Calculated properties

Crystal & Space group & Case & Functional & Remark & Result \\
\hline
amorphous multicomponent oxide with In, Ga and Zn cations in a mole ratio of 1:1:4 & - & Zn atom (neighbours O at 1.91, 2.02 and 2.03 Å; H at 1.67 Å; nearest metal Zn at 2.86 Å; 1.67 Å from the defect) at an O vacancy holding two H (charge 0; as two H on metals; the missing O was bonded to 1 Ga and 2 Zn; nearest metals Zn at 1.8 Å, Zn at 1.9 Å, Ga at 2.4 Å, Zn at 3.3 Å and Ga at 3.3 Å) & LAK ΔSCF on r2SCAN geometries & not checked against measurements; a learned potential made the glass & ΔBE(Zn 2p) relative to the Zn mean in the defect-free film 0.46 eV \\
gas-phase electron-impact dissociative ionization e + WOCl → WO⁺ + Cl + 2e & - & - & PBE0-D3(BJ)//ωB97X-D3(BJ) & not checked against measurements & Eth (thermochemical, 0 K) 12.45 eV \\
MoSi2 & I4/mmm & free-standing 1.13 nm thick (110) film, 5 atomic layers, with 5.6 N atoms/nm² adsorbed in an ordered layer on the top face & r2SCAN & this method missed its lab check on elements' work functions & work function Φ averaged over both faces 4.55 eV \\
T-phase (P42/nmc) Hf0.5Zr0.5O2 (101) film with 4 layers of metal ions and vacuum on both sides & - & orientation given in the axes of a 3.6 × 3.6 × 5.2 Å cell, Hf planes alternating with Zr planes, both faces clean & HSE06 on r2SCAN+rVV10 geometries & this method missed its lab check; the k-mesh can miss a band edge & depth of the bulk valence band maximum below the higher of the two surface vacuum levels 8.31 eV; ionisation energy from the bulk band edge (face with the lower vacuum level) 8.30 eV \\
3C-SiC (F-43m) with Bi on 6.25% of the Si sites (3.0×10²¹ cm⁻³) & - & periodic array of neutral dopants, at the undoped r2SCAN lattice, no spin-orbit coupling & HSE06 on r2SCAN geometries & not checked against measurements & Fermi energy above the conduction band edge for jellium doping of the pure host to the same electron density 1.017 eV \\
wurtzite GaN with 16.7% Nd on the cation sublattice & - & zero stress, one Ga40Nd8N48 special quasirandom structure (SQS) & PBEsol & the same calculation in r2SCAN+rVV10 missed its lab check & basal-plane high-frequency permittivity ε∞,11, 3 ∥ c 6.65; optical dielectric constant along the c-axis 6.74 \\
amorphous multicomponent oxide with In, Ga and Zn cations in a mole ratio of 3:2:1 & - & In atom (bonded to 5 O at 2.09 to 2.21 Å), defect-free, melt-quenched sample 2 & LAK on r2SCAN geometries & such values missed their lab check, which had only other elements; a learned potential made the glass; the sign means little, as η is near 1 & C_Q (e²qQ/h) of ¹¹⁵In -243 MHz \\
bare Mo(110) & - & reaction Mo(NMe2)4 → Mo(NMe2)3* + NMe2* (Mo(NMe2)4 = tetrakis(dimethylamido)molybdenum) at a full inhibitor layer of acetic acid (bound by AcOH → C2H3O* + O* + ½ H2; 3.9 per nm²), 1.54 nm² cell & r2SCAN+rVV10 & the inhibitors move aside, over an unknown barrier & reacting Mo-N distance at the transition state (shorter of two) 2.23 Å; transition-state Mo-N distance of the reacting pairs, longer of the two 2.69 Å; reacting Mo-Mo distance at the TS 3.68 Å \\